Simulation summary

ordered Ba0.2Ca0.8S (space group C2/m) by r2SCANh -> E_compound − E_competing phases 46 meV/atom
Cr3KS5 (space group C2/m) by DFT-r2SCAN -> E_compound − E_competing phases 19 meV/atom
K3O10Sc3Zr2 (space group Cm) by r2SCAN+rVV10 -> E_compound − E_competing phases 24 meV/atom
CuPd2Pt (space group P4/nmm) by DFT-r2SCAN -> E_compound − E_competing phases 27 meV/atom, N(EF) 1.14 per eV per atom
RbCaSb (space group P4/nmm) by r2SCAN+rVV10 -> E_compound − E_competing phases -85 meV/atom
C4N4O4Sr2 (space group P1) by r2SCAN+rVV10 -> E_compound − E_competing phases 55 meV/atom
Cs2F7Li2Rb3 (space group I4/mmm) by r2SCAN+rVV10 -> E_compound − E_competing phases 29 meV/atom
Ir2AsPS2 (space group P21) by DFT-r2SCAN -> E_compound − E_competing phases 17 meV/atom, cohesive energy per atom 5.18 eV atom⁻¹
V3O7 (space group P21/m) by r2SCAN+U -> E_compound − E_competing phases 52 meV/atom
B15Mo4Ti (space group R3m) by DFT-PBE -> E_compound − E_competing phases 60 meV/atom, N(EF) 0.24 per eV per atom
AlCaF5 (space group Pnma) by DFT-r2SCAN -> E_compound − E_competing phases 6 meV/atom
AgB2Li2 (space group R-3m) by DFT-r2SCAN -> E_compound − E_competing phases 51 meV/atom, N(EF) 0.18 per eV per atom
CsFeMgSe3 (space group Cmcm) by r2SCAN+rVV10 -> E_compound − E_competing phases 57 meV/atom
LiRhSe2 (space group R3m) by DFT-r2SCAN -> E_compound − E_competing phases 39 meV/atom
O8PbSn3 (space group Pmn21) by r2SCAN+rVV10 -> E_compound − E_competing phases 11 meV/atom
AlO6TaTi (space group P2) by DFT-r2SCAN -> E_compound − E_competing phases 17 meV/atom